Simulation summary

Task: estimate the r²SCAN result for NaGaUO5 (C2/c).
Answer: magnitude of e²qQ/h at the Ga site 10.2 MHz, highest nuclear quadrupole resonance frequency of gallium 5.69 MHz, EFG Vzz (U) -8.19 ×10²¹ V/m² and U quadrupolar asymmetry parameter ηQ 0.84

Q: What does r2SCAN+U give for orthorhombic Sc2InPuO8 (Cmmm)?
A: The magnitude of e²qQ/h at the In site is 330 MHz and the highest nuclear quadrupole resonance frequency of indium is 53.6 MHz.

Task: estimate the r²SCAN result for orthorhombic CaMg2Ga6 (Immm).
Answer: magnitude of e²qQ/h at the Mg site 3.97 MHz and highest nuclear quadrupole resonance frequency of magnesium 1.18 MHz

Q: What does r2SCAN+U give for monoclinic Mg2CrNb2O8 (C2/c)?
A: The magnitude of e²qQ/h at the Cr site is 24.7 MHz, the highest nuclear quadrupole resonance frequency of chromium is 12.3 MHz, the EFG Vzz (Nb) is 6.89 ×10²¹ V/m², the Nb quadrupolar asymmetry parameter ηQ is 0.26, the magnitude of e²qQ/h at the Nb site is 53.3 MHz and the highest nuclear quadrupole resonance frequency of niobium is 8.84 MHz.

Task: estimate the r²SCAN result for cubic Sr3Pt4Ga4 (I-43m).
Answer: magnitude of e²qQ/h at the Ga site 44.3 MHz and highest nuclear quadrupole resonance frequency of gallium 22.1 MHz

Q: What does r2SCAN+U give for hexagonal Sr5Cr3O12Cl (P63)?
A: The magnitude of e²qQ/h at the Cl site is 5.44 MHz and the highest nuclear quadrupole resonance frequency of chlorine is 2.72 MHz.

Task: estimate the r²SCAN result for tetragonal SrPt2GaGe (P4/nmm).
Answer: magnitude of e²qQ/h at the Ga site 10.3 MHz, highest nuclear quadrupole resonance frequency of gallium 5.16 MHz, EFG Vzz (Ge) -1.66 ×10²¹ V/m², Ge quadrupolar asymmetry parameter ηQ 0.00, magnitude of e²qQ/h at the Ge site 7.85 MHz and highest nuclear quadrupole resonance frequency of germanium 1.31 MHz

Task: estimate the r²SCAN result for NaCaAlF6·H2O (C2/c).
Answer: magnitude of e²qQ/h at the Al site 1.45 MHz, highest nuclear quadrupole resonance frequency of aluminum 0.398 MHz, EFG Vzz (O) -13.2 ×10²¹ V/m², O quadrupolar asymmetry parameter ηQ 0.84, magnitude of e²qQ/h at the O site 8.19 MHz and highest nuclear quadrupole resonance frequency of oxygen 2.22 MHz

Task: estimate the r²SCAN result for orthorhombic NiPd6Al (Cmmm).
Answer: magnitude of e²qQ/h at the Al site 7.23 MHz and highest nuclear quadrupole resonance frequency of aluminum 2.15 MHz

Task: estimate the r²SCAN result for tetragonal Ba2Zn4InSn3 (P-4m2).
Answer: magnitude of e²qQ/h at the In site 279 MHz and highest nuclear quadrupole resonance frequency of indium 46.6 MHz

Task: estimate the r²SCAN result for tetragonal LaAuZn2Ge (I4mm).
Answer: magnitude of e²qQ/h at the Zn site 8.18 MHz, highest nuclear quadrupole resonance frequency of zinc 2.17 MHz, EFG Vzz (Ge) 5.03 ×10²¹ V/m², Ge quadrupolar asymmetry parameter ηQ 0.00, magnitude of e²qQ/h at the Ge site 23.9 MHz and highest nuclear quadrupole resonance frequency of germanium 3.98 MHz

Q: What does r2SCAN+rVV10 give for GeVTe4 (Cmc21)?
A: The magnitude of e²qQ/h at the V site is 4.09 MHz and the highest nuclear quadrupole resonance frequency of vanadium is 0.867 MHz.

Q: What does r2SCAN+rVV10 give for monoclinic Cs6HI3Cl2 (C2/m)?
A: The magnitude of e²qQ/h at the Cl site is 1.31 MHz and the highest nuclear quadrupole resonance frequency of chlorine is 0.656 MHz.

Task: estimate the r2SCAN+rVV10 result for LiMgIn2Br5 (Cmc21).
Answer: magnitude of e²qQ/h at the Mg site 1.47 MHz and highest nuclear quadrupole resonance frequency of magnesium 0.440 MHz

Q: What does r2SCAN+rVV10 give for K2LiTaSe4 (Fddd)?
A: The magnitude of e²qQ/h at the Li site is 0.045 MHz, the highest nuclear quadrupole resonance frequency of lithium is 0.023 MHz, the EFG Vzz (Ta) is 5.53 ×10²¹ V/m², the Ta quadrupolar asymmetry parameter ηQ is 0.04, the magnitude of e²qQ/h at the Ta site is 424 MHz and the highest nuclear quadrupole resonance frequency of tantalum is 90.8 MHz.

Q: What does r²SCAN give for tetragonal Ca2ZnN2 (I4/mmm)?
A: The magnitude of e²qQ/h at the Zn site is 62.5 MHz, the highest nuclear quadrupole resonance frequency of zinc is 18.8 MHz, the EFG Vzz (N) is 3.40 ×10²¹ V/m², the N quadrupolar asymmetry parameter ηQ is 0.00, the magnitude of e²qQ/h at the N site is 1.68 MHz and the highest nuclear quadrupole resonance frequency of nitrogen is 1.26 MHz.